First-principles data

NaGaO2 [Pna21]
functional: r2SCAN
effective mass of electrons: 0.38 m_0

lithium gallate [I41/amd]
functional: r2SCAN
effective mass of electrons: 0.37 m_0

potassium calcium iodide [Cmcm]
functional: r²SCAN+rVV10
effective mass of electrons: 0.68 m_0

InCrHf2Se6 [R-3]
functional: r2SCAN
effective mass of electrons: 0.58 m_0

CuSi2AsP2 [Cc]
functional: r²SCAN+rVV10
effective mass of electrons: 0.38 m_0

Ta2Mo2O11 [R-3m]
functional: r²SCAN+rVV10
effective mass of electrons: 0.87 m_0

RbNaP3 [Fmmm]
functional: r2SCAN
effective mass of electrons: 0.50 m_0

CdZnGe2O6 [R-3]
functional: r2SCAN
effective mass of electrons: 0.25 m_0

PbThV2O8 [I-4m2]
functional: r2SCAN
effective mass of electrons: 1.58 m_0

hafnium oxysulfide [P213]
functional: r²SCAN+rVV10
effective mass of electrons: 1.23 m_0

Ra2LuBiO6 [Fm-3m]
functional: r2SCAN
effective mass of electrons: 0.32 m_0

Sn2SeS [Pmn21]
functional: r2SCAN
effective mass of electrons: 0.22 m_0

CsLiSn2O3 [R-3c]
functional: r²SCAN+rVV10
effective mass of electrons: 0.58 m_0

SbSBr [C2/m]
functional: r2SCAN
effective mass of electrons: 0.33 m_0

Cs2AgAuBr6 [I4/mmm]
functional: r²SCAN+rVV10
effective mass of electrons: 0.37 m_0

bismuth sulfobromide [Pnma]
functional: r2SCAN
effective mass of electrons: 0.51 m_0